Calculated properties

- Ba3Sn2O7 (space group Cmmm), CB electrons: r²SCAN+SOC Seebeck coefficient at 600 K (doping 1e+18 per cm³) -446 μV/K, Seebeck coefficient at 600 K (doping 1e+19 per cm³) -252 μV/K, Seebeck coefficient at 600 K (doping 1e+20 per cm³) -94 μV/K
- MgGaAlS4 (space group I-4), CB electrons: r²SCAN+SOC Seebeck coefficient at 600 K (doping 1e+18 per cm³) -478 μV/K, Seebeck coefficient at 600 K (doping 1e+19 per cm³) -289 μV/K, Seebeck coefficient at 600 K (doping 1e+20 per cm³) -160 μV/K, Seebeck coefficient at 600 K (doping 1e+21 per cm³) -101 μV/K
- L12 ScAl3, CB electrons: r²SCAN+SOC (remark: The undoped crystal's own electrons and holes change the coefficient by 10 μV/K or more up to 10²⁰ per cm³ at 300 K, up to 10²¹ at 600 K and up to 10²¹ at 900 K, and the second set's often at heavier doping and lower temperature too. Those values, of which some even have their sign reversed, hang on the overlap, and on giving electrons and holes the same relaxation time. r2SCAN can close a real gap. HSE06 gives these bands no gap) Seebeck coefficient at 600 K (doping 1e+18 per cm³) 2 μV/K, Seebeck coefficient at 600 K (doping 1e+19 per cm³) 2 μV/K, Seebeck coefficient at 600 K (doping 1e+20 per cm³) 2 μV/K, Seebeck coefficient at 600 K (doping 1e+21 per cm³) 2 μV/K
- normal spinel Mg2SnO4, hole carriers: r²SCAN+SOC Seebeck coefficient at 600 K (doping 1e+18 per cm³) 823 μV/K, Seebeck coefficient at 600 K (doping 1e+19 per cm³) 625 μV/K, Seebeck coefficient at 600 K (doping 1e+20 per cm³) 427 μV/K, Seebeck coefficient at 600 K (doping 1e+21 per cm³) 232 μV/K
- Sr2SeS (space group P4/mmm), holes: HSE06+SOC Seebeck coefficient at 600 K (doping 1e+18 per cm³) 602 μV/K, Seebeck coefficient at 600 K (doping 1e+19 per cm³) 405 μV/K, Seebeck coefficient at 600 K (doping 1e+20 per cm³) 218 μV/K, Seebeck coefficient at 600 K (doping 1e+21 per cm³) 90 μV/K
- K4Be3O5 (space group C2/c), hole carriers: r²SCAN+SOC (remark: The holes are so heavy that they may hop rather than move in bands, which the calculation assumes) Seebeck coefficient at 600 K (doping 1e+18 per cm³) 848 μV/K, Seebeck coefficient at 600 K (doping 1e+19 per cm³) 650 μV/K, Seebeck coefficient at 600 K (doping 1e+20 per cm³) 451 μV/K, Seebeck coefficient at 600 K (doping 1e+21 per cm³) 255 μV/K
- FeSn2(CN)6 (space group P-3), CB electrons: HSE06+SOC Seebeck coefficient at 600 K (doping 1e+18 per cm³) -758 μV/K, Seebeck coefficient at 600 K (doping 1e+19 per cm³) -560 μV/K, Seebeck coefficient at 600 K (doping 1e+20 per cm³) -362 μV/K, Seebeck coefficient at 600 K (doping 1e+21 per cm³) -172 μV/K
- Sr2AuSb (space group Fm-3m), hole carriers: r²SCAN+SOC (remark: The undoped crystal's own electrons and holes change the coefficient by 10 μV/K or more up to 10¹⁸ per cm³ at 600 K and up to 10¹⁹ at 900 K, and the second set's often at heavier doping and lower temperature too. Those values hang on the gap, and on giving electrons and holes the same relaxation time. r2SCAN usually makes a gap too narrow. HSE06 gives these bands a gap of 0.70 eV) Seebeck coefficient at 600 K (doping 1e+18 per cm³) 564 μV/K, Seebeck coefficient at 600 K (doping 1e+19 per cm³) 382 μV/K, Seebeck coefficient at 600 K (doping 1e+20 per cm³) 203 μV/K, Seebeck coefficient at 600 K (doping 1e+21 per cm³) 89 μV/K
- rock-salt YN, CB electrons: HSE06+SOC Seebeck coefficient at 600 K (doping 1e+18 per cm³) -532 μV/K, Seebeck coefficient at 600 K (doping 1e+19 per cm³) -336 μV/K, Seebeck coefficient at 600 K (doping 1e+20 per cm³) -154 μV/K, Seebeck coefficient at 600 K (doping 1e+21 per cm³) -44 μV/K
- ZrPtGe (space group Pnma), hole carriers: HSE06+SOC Seebeck coefficient at 600 K (doping 1e+18 per cm³) -24 μV/K, Seebeck coefficient at 600 K (doping 1e+19 per cm³) -23 μV/K, Seebeck coefficient at 600 K (doping 1e+20 per cm³) -3 μV/K, Seebeck coefficient at 600 K (doping 1e+21 per cm³) 68 μV/K
- Ba2MgC6O6N6 (space group R-3), hole carriers: r²SCAN+SOC (remark: The holes are so heavy that they may hop rather than move in bands, which the calculation assumes) Seebeck coefficient at 600 K (doping 1e+18 per cm³) 840 μV/K, Seebeck coefficient at 600 K (doping 1e+19 per cm³) 642 μV/K, Seebeck coefficient at 600 K (doping 1e+20 per cm³) 444 μV/K, Seebeck coefficient at 600 K (doping 1e+21 per cm³) 245 μV/K
- Zn4B6O12Te (space group I-43m), hole carriers: HSE06+SOC (remark: The holes are so heavy that they may hop rather than move in bands, which the calculation assumes) Seebeck coefficient at 600 K (doping 1e+18 per cm³) 819 μV/K, Seebeck coefficient at 600 K (doping 1e+19 per cm³) 621 μV/K, Seebeck coefficient at 600 K (doping 1e+20 per cm³) 422 μV/K, Seebeck coefficient at 600 K (doping 1e+21 per cm³) 221 μV/K
- Ag(C4H4N2)(NO2) (space group C2/c), CB electrons: r²SCAN+SOC Seebeck coefficient at 600 K (doping 1e+18 per cm³) -659 μV/K, Seebeck coefficient at 600 K (doping 1e+19 per cm³) -462 μV/K, Seebeck coefficient at 600 K (doping 1e+20 per cm³) -271 μV/K, Seebeck coefficient at 600 K (doping 1e+21 per cm³) -120 μV/K
- Na2Ga2GeS6 (space group Fdd2), CB electrons: HSE06+SOC Seebeck coefficient at 600 K (doping 1e+18 per cm³) -494 μV/K, Seebeck coefficient at 600 K (doping 1e+19 per cm³) -303 μV/K, Seebeck coefficient at 600 K (doping 1e+20 per cm³) -152 μV/K, Seebeck coefficient at 600 K (doping 1e+21 per cm³) -51 μV/K
- BaSiO3 (space group R-3m), electrons: HSE06+SOC Seebeck coefficient at 600 K (doping 1e+18 per cm³) -477 μV/K, Seebeck coefficient at 600 K (doping 1e+19 per cm³) -282 μV/K, Seebeck coefficient at 600 K (doping 1e+20 per cm³) -114 μV/K
- PbZr3O8 (space group I-42m), electrons: r²SCAN+SOC Seebeck coefficient at 600 K (doping 1e+18 per cm³) -585 μV/K, Seebeck coefficient at 600 K (doping 1e+19 per cm³) -388 μV/K, Seebeck coefficient at 600 K (doping 1e+20 per cm³) -202 μV/K, Seebeck coefficient at 600 K (doping 1e+21 per cm³) -78 μV/K
- CdSb-type ZnAs, CB electrons: HSE06+SOC Seebeck coefficient at 600 K (doping 1e+18 per cm³) -555 μV/K, Seebeck coefficient at 600 K (doping 1e+19 per cm³) -358 μV/K, Seebeck coefficient at 600 K (doping 1e+20 per cm³) -176 μV/K, Seebeck coefficient at 600 K (doping 1e+21 per cm³) -61 μV/K
- Ba5B4O10F2 (space group C2/c), holes: r²SCAN+SOC (remark: The holes are so heavy that they may hop rather than move in bands, which the calculation assumes) Seebeck coefficient at 600 K (doping 1e+18 per cm³) 740 μV/K, Seebeck coefficient at 600 K (doping 1e+19 per cm³) 542 μV/K, Seebeck coefficient at 600 K (doping 1e+20 per cm³) 343 μV/K, Seebeck coefficient at 600 K (doping 1e+21 per cm³) 144 μV/K
- sulvanite-type Cu3TaS4, CB electrons: r²SCAN+SOC Seebeck coefficient at 600 K (doping 1e+18 per cm³) -719 μV/K, Seebeck coefficient at 600 K (doping 1e+19 per cm³) -520 μV/K, Seebeck coefficient at 600 K (doping 1e+20 per cm³) -323 μV/K, Seebeck coefficient at 600 K (doping 1e+21 per cm³) -133 μV/K
- Ba3Mo2O9 (space group R-3c), CB electrons: HSE06+SOC Seebeck coefficient at 600 K (doping 1e+18 per cm³) -767 μV/K, Seebeck coefficient at 600 K (doping 1e+19 per cm³) -568 μV/K, Seebeck coefficient at 600 K (doping 1e+20 per cm³) -369 μV/K, Seebeck coefficient at 600 K (doping 1e+21 per cm³) -169 μV/K
- SrTi2O5 (space group Cmcm), CB electrons: r²SCAN+SOC Seebeck coefficient at 600 K (doping 1e+18 per cm³) -734 μV/K, Seebeck coefficient at 600 K (doping 1e+19 per cm³) -536 μV/K, Seebeck coefficient at 600 K (doping 1e+20 per cm³) -339 μV/K, Seebeck coefficient at 600 K (doping 1e+21 per cm³) -152 μV/K
- YBi2O4Br (space group P4/mmm), hole carriers: HSE06+SOC Seebeck coefficient at 600 K (doping 1e+18 per cm³) 665 μV/K, Seebeck coefficient at 600 K (doping 1e+19 per cm³) 467 μV/K, Seebeck coefficient at 600 K (doping 1e+20 per cm³) 275 μV/K, Seebeck coefficient at 600 K (doping 1e+21 per cm³) 123 μV/K
- maleevite (BaSi2B2O8), hole carriers: r²SCAN+SOC (remark: The holes are so heavy that they may hop rather than move in bands, which the calculation assumes) Seebeck coefficient at 600 K (doping 1e+18 per cm³) 797 μV/K, Seebeck coefficient at 600 K (doping 1e+19 per cm³) 599 μV/K, Seebeck coefficient at 600 K (doping 1e+20 per cm³) 400 μV/K, Seebeck coefficient at 600 K (doping 1e+21 per cm³) 199 μV/K
- P (space group P-3m1), hole carriers: HSE06+SOC Seebeck coefficient at 600 K (doping 1e+18 per cm³) 613 μV/K, Seebeck coefficient at 600 K (doping 1e+19 per cm³) 423 μV/K, Seebeck coefficient at 600 K (doping 1e+20 per cm³) 227 μV/K, Seebeck coefficient at 600 K (doping 1e+21 per cm³) 58 μV/K